## monoclinic ZrO2 in P21/c, Ge on Zr's site next to interstitial O, charge +2, at a 3-fold site of O, C1 symmetry
DFT-r2SCAN results
bond length O-O (the shortest at the defect): 1.474 Å
bond length O-O (the 2nd shortest at the defect): 1.488 Å
net spin moment: 0 μB

## fluorine-terminated m-HfO$_{2}$(001) with a bridging F density of 7.6 nm⁻², surface O atom (bonded to O and 3 Hf; 2.8 Å below the adsorbate-free surface's top heavy atom) beside reacted F2 (split into 2 × F (on Hf)), coverage 0.95 × 10¹⁴ cm⁻²
r2SCAN+rVV10 results
remark: one of several forms of this termination; the surface is metastable, as it has a lower form; other products may be lower
bond length O-O: 1.47 Å
shortest bond length O-Hf: 2.20 Å
longest bond length O-Hf: 2.26 Å